First-principles data

S at the symmetric Σ9 (114)[11̄0] tilt GB in W (bcc), interstitial impurity, 1.17 impurity atoms per nm²
functional: PBEsol + spin-orbit coupling + Landauer transport
remark: the same calculation in r2SCAN missed its lab check on pure metals' clean boundaries; may not be converged
Δγ_GB (specific resistance change from the clean GB): 0.080 fΩ m²
ASR (area-specific resistance): 1.68 fΩ m²
⟨R⟩, average electron reflection probability: 57.5 %
area-normalized Landauer conductance: 0.3430 ×10¹⁵ S/m²

Ru at the Σ11 (332)[11̄0] symmetric tilt grain boundary in fcc Cu, replacing Cu, 0.83 solute atoms per nm²
functional: r2SCAN + Landauer transport
remark: this method missed its lab check on pure metals' clean boundaries; may not be converged
Δγ_GB (specific resistance change from the clean GB): 0.106 fΩ m²
ASR (area-specific resistance): 0.288 fΩ m²
⟨R⟩, average electron reflection probability: 24.4 %
area-normalized Landauer conductance: 0.8478 ×10¹⁵ S/m²

fluorine at the Σ17 (530) symmetric grain boundary with tilt axis [001] in body-centred cubic molybdenum, interstitial impurity, 3.46 impurity atoms per nm²
functional: r2SCAN + Landauer transport
remark: this method missed its lab check on pure metals' clean boundaries; the solute changed the boundary's structure; may not be converged
Δγ_GB (specific resistance change from the clean GB): 0.104 fΩ m²
ASR (area-specific resistance): 0.964 fΩ m²
⟨R⟩, average electron reflection probability: 53.6 %
area-normalized Landauer conductance: 0.5561 ×10¹⁵ S/m²

Ag at the Σ = 9 (114)[11̄0] symmetric tilt grain boundary in fcc Rh, replacing Rh, 0.82 solute atoms per nm²
functional: PBEsol + Landauer transport
remark: the same calculation in r2SCAN missed its lab check on pure metals' clean boundaries; may not be converged
Δγ_GB (specific resistance change from the clean GB): 0.042 fΩ m²
ASR (area-specific resistance): 0.461 fΩ m²
⟨R⟩, average electron reflection probability: 52.0 %
area-normalized Landauer conductance: 1.130 ×10¹⁵ S/m²